DFT results

Compound	Symmetry	System	Functional	Remark	Result
amorphous ternary oxide containing gallium and zinc in a mole ratio of 5 to 1	-	O atom (bonded to 3 Ga at 1.85 to 2.00 Å), defect-free, quenched sample 4	r²SCAN with semicore states	such values missed their lab check; a learned potential made the glass	quadrupole coupling C_Q of ¹⁷O 4.24 MHz
amorphous phase of In-Ga-Zn-O with 4:1:1 cation stoichiometry	-	Zn atom (bonded to 5 O at 1.96 to 2.35 Å), defect-free, quenched sample 5	r²SCAN with semicore states	such values missed their lab check; a learned potential made the glass	quadrupole coupling C_Q of ⁶⁷Zn 11.3 MHz
hydroxylated α-cristobalite SiO2(101) (single silanols, 4.9 OH/nm²)	-	band of the bend of OH bonded to Zn (one mode per cell) at the reacting site before the step Zn-O-H* + Hf(NMe2)4 → Zn-O-Hf(NMe2)3* + HNMe2 (earlier: ZnMe2 binds at O-H and loses Me as CH4, then H2O replaces the grafted group's Me with OH, releasing CH4), 1.6 nm² cell	DFT-PBEsol	not checked against measurements	infrared intensity (per cell, field normal to the surface) 16 km/mol
beta-Ga2O3	-	Li replacing Ga neighboring Ti replacing Ga, charge 0, spin 1/2, on the Ga site with 4 O at a mean 1.84 Å and the Ga site with 6 O at a mean 2.00 Å, about C1 symmetry, nucleus: Ti with 6 O at 1.75 to 2.21 Å, part of the defect, 4.52 Å from the atom with the most spin	PBEsol on HSE06 geometries	-	net spin on the atom (in its Voronoi cell) 0.000 electrons
a-InGaZnO4 at a low density of 5.53 g/cm³	-	Zn atom (bonded to 4 O; to 5 O without the defect; 3.29 Å from the defect) at interstitial H (charge +1; as a hydroxyl; nearest metals Ga at 2.3 Å, Zn at 2.3 Å, Zn at 2.7 Å, Ga at 2.8 Å and In at 3.0 Å)	LAK on r²SCAN geometries	such values missed their lab check; a learned potential made the glass	quadrupole coupling C_Q of ⁶⁷Zn 24.0 MHz
the reaction Co(acac)3* → Co(CH3C(O)CHC(CH2)O)(acac)2* + H* on Co/Si-terminated CoSi(100) precovered with 2.6 CH3 per nm²	-	1.56 nm² cell, acac: acetylacetonate	RPBE//rev-vdW-DF2	-	energy of the transition state less that on the clean surface, both relative to the gas 0.61 eV
corundum (Al2O3)	-	Cl replacing O neighboring N replacing O, in its lowest form at each charge	DD-r²SCAN	not checked against measurements	relaxation volume (charge 0) 13.8 Å³; slope of the formation energy with tensile biaxial strain in the (001) plane (charge 0) -371 meV/%; slope of the formation energy with tensile strain under uniaxial stress along [100] (charge 0, minimum over orientations) -147 meV/%; slope of the formation energy with tensile strain under uniaxial stress along [100] (charge 0, maximum over orientations) -113 meV/%
amorphous phase of In-Ga-Zn-O with 1:1:4 cation stoichiometry	-	O atom (bonded to 2 In and 2 Zn; 2.77 Å from the defect) at an O vacancy holding two H (charge 0; as two H on metals; the missing O was bonded to 2 In and 2 Zn; nearest metals In at 2.0 Å, Zn at 2.1 Å, Zn at 2.2 Å, In at 2.9 Å and Ga at 3.1 Å)	DFT-r2SCAN	such values missed their lab check; a learned potential made the glass	quadrupole coupling C_Q of ¹⁷O 2.74 MHz; field-gradient asymmetry η 0.36
product complex for the gas-phase ligand-exchange reaction NiCl2 + AlH(CH3)2 → NiHCl + Al(CH3)2Cl	-	triplet	PW6B95-D3(BJ)//ωB97X-D3(BJ)	not checked against measurements	enthalpy at 298 K relative to the separated reactants -173.2 kJ/mol
clean AlN(000-1)-2×2 with Al adatoms	-	reaction SiH2Cl2(g) → SiH2Cl* + Cl* (dissociative adsorption; SiH2Cl goes to the N rest atom and Cl to the Al adatom) at an adatom and the nearest rest atom (bare Al and bare N), 1.00 nm² cell	r²SCAN+rVV10	this method missed its lab check on barriers; no saddle was found; the barrier from the intact adsorbed state is unknown	activation barrier (from the start of the path) 0.00 eV
a shorted capacitor of polar (Pca21) Hf0.5Zr0.5O2 (001) between Si-ended CoSi2(001) electrodes	-	8 cation planes thick, ordered alloy, fluorite-type CoSi2 strained to fit the film, abrupt single-domain model, polarization counted from cubic fluorite, with 1/2 O removed and 1/2 N added for each outermost cation at its top interface, polarized away from the top interface	TASK on r²SCAN+rVV10 geometries	the same calculation in HSE06 missed its lab check; the electrode is strained by up to 5.1%	electron barrier (interface that the polarization points away from) 1.89 eV; electron barrier (interface that the polarization points toward) 1.90 eV; hole barrier (interface that the polarization points away from) 3.42 eV; hole barrier (interface that the polarization points toward) 3.41 eV
Ge-Ge bond cleavage in Ge(OH)F2-GeH3 (a cluster model of germanium) by HF2⁻ in aqueous solution	-	3 further explicit waters, etchant at 1 mol/L, associative path	PBE0-D3(BJ)/SMD//B3LYP-D4	this method missed its lab check; B3LYP-D4 and ωB97M-V disagree, so the saddle may be misplaced; ωB97M-V's barriers for Ge and SiGe are far above those from measured etch rates	Gibbs energy barrier at 25 °C (largest rise from the reactants or any minimum reached first) 140.1 kJ/mol; log10 of the Eyring rate per bond in s⁻¹ (25 °C, 1 mol/L of etchant) -11.8
elementary step NH3* + I* → NH2* + HI* on Si/Ti-terminated Ti5Si3(0001)	-	-	rev-vdW-DF2	this method missed its lab check; the program warned about an electronic state; the saddle has no imaginary mode on a rigid slab; the barrier may be too low, as DFT didn't follow the whole path; a much lower path may exist	activation barrier from the separately adsorbed reactants 2.47 eV
reaction Mo((CH3)3CN)2(N(CH3)2)2* → Mo((CH3)3CN)(N(CH3)2)2* + (CH3)3CN* on Si-terminated tetragonal MoSi2(112) precovered with 4.8 H per nm²	-	1.65 nm² cell	harmonic transition-state theory on RPBE//rev-vdW-DF2	may be too fast, as any rise to the separated fragments isn't counted; the reactant is unbound in this method, so this means little	log10 of the forward rate constant in s⁻¹ (200 °C) -7.9; log10 of the forward rate constant in s⁻¹ (300 °C) -4.3; log10 of the forward rate constant in s⁻¹ (400 °C) -1.8
Al4Sb3As	P-43m	B in an interstitial position, an ordered alloy	r²SCAN+rVV10 with HSE06 band edges	a lower state may be missing; a charge may not be stable	zero phonon line (hole capture at charge 0) 0.98 eV; relaxation energy (hole capture at charge 0) 0.45 eV; mean phonon energy (hole capture at charge 0) 19 meV; lower bound on the Huang Rhys factor (hole capture at charge 0) 23.8; classical barrier to nonradiative capture (hole capture at charge 0) 0.15 eV; emission width at 300 K (hole capture at charge 0) 0.37 eV
reaction CO* → C* + O* on Si-terminated tetragonal WSi2(112) precovered with 14.5 Si per nm²	-	1.24 nm² cell	RPBE//rev-vdW-DF2	the surface itself rearranges; the search may have missed a lower arrangement of the layer	activation barrier from the adsorbed reactant 0.38 eV; energy of the transition state relative to the gas-phase reactant -0.15 eV; energy of the transition state less that on the clean surface, both relative to the gas -0.89 eV